formula	symmetry	system	method	remark	result	lab value
SnGeSb2Te5	#8	(010) surface plane, 9.3 Å thick	PBE	-	work function Φ 4.68 eV	-
Ga4AlN5	I-4	(100) surface, 3.5 Å film	PBEsol	-	mean NN distance 1.888 angstrom; slab thickness between the outermost nuclei 2.528 angstrom; shortest interatomic distance 1.792 angstrom	-
Na2PtH6	Fm-3m	(110) surface, 10.2 Å film	r2SCAN	-	ionization energy 6.51 eV	-
CaCuP	#194	(11-20) surface plane, 8.1 Å thick	PBEsol	-	ionization energy 3.73 eV	-
CuAl5	#65	-	PET-MAD-S 1.6 (machine-learned potential)	-	lowest optical-branch frequency at the BZ center (negative for an imaginary mode) 97.18 cm⁻¹	-
CoNiCu	#44	-	PBEsol	-	volume per atom 10.7 Å3/atom	-
LaRhSi3	#107	(100) surface plane, 6.4 Å thick	PBE	-	work function Φ 3.88 eV	-
YScInN3	I4mm	(110) surface, 4.7 Å film	PBEsol	-	mean NN distance 2.206 angstrom; slab thickness between the outermost nuclei 2.429 angstrom; shortest interatomic distance 2.083 angstrom	-
HfReSi	#189	-	optB88-vdW	doubtful: it includes the strain energy of another functional's geometry	E_f -0.73 eV per atom	-
NaTlIn2C2	P-6m2	-	PBEsol	-	D(E) averaged from about 0.4 eV below to about 0.4 eV above E_F 0.247 states/eV per atom	-
K2ICl	#123	-	PET-OMat-S (machine-learned potential)	-	ΔH_mix relative to KI (Fm-3m) and KCl (Fm-3m) 47.62 meV per atom	-
ScSi2NbO8	#119	neutral point defect Nb_{Si} (site 2 of 2), supercell of 36 atoms	PBEsol	doubtful	M_tot per cell 0.999 Bohr magnetons	-
Ga2TeS	-	two-dimensional crystal	HSE06	-	theoretical E_gap 1.76 eV	-
Pb2HfTiO6	#107	neutral point defect H_{i}, supercell of 30 atoms	r2SCAN	-	theoretical maximum gap around the Fermi energy 2.659 eV; theoretical HOMO-LUMO energy gap ΔE_HL 0.000 eV	-
Si3Ge2Sn	#156	(11-20) surface plane, d_slab = 8.1 Å, hydrogen termination	PBE	-	ionization energy 4.60 eV	-
PbSbO2Cl	#63	(100) surface plane, 11.4 Å thick	PBE	-	theoretical E_gap 1.86 eV	-
Hg2MgSTe2	#44	-	PBE	doubtful: so small a gap may close between the k-points	theoretical E_gap 0.07 eV	-
GaAlO3	#161	-	r2SCAN	doubtful: it includes the strain energy of another functional's geometry	E_f -2.66 eV per atom	-
MgSn2O5	#63	-	rigid-ion Morse (force field)	-	volume per atom 13.0 Å3/atom	-
HfNb2C3	C2/m	-	PBE	-	theoretical E_gap 0.00 eV	-
SnSiO4	Cmmm	P substituting for O (3-fold site), 1 in 16	SevenNet-0 (machine-learned potential)	-	substitution energy 5.68 eV	-
MgO	#225	(001) surface plane, 6.3 Å thick	r2SCAN	-	ionization energy 5.45 eV	MgO (Fm-3m): ionisation energy 6.7 eV (MIES)
LiBaGaF6	#149	neutral point defect H_{i}, supercell of 27 atoms	rSCAN	-	M_tot per cell 1 Bohr magnetons; maximum atom-resolved spin moment 0.379 Bohr magnetons	-
CdZnTe2	#122	-	revPBE+D3(BJ)	-	E_f -0.32 eV per atom	-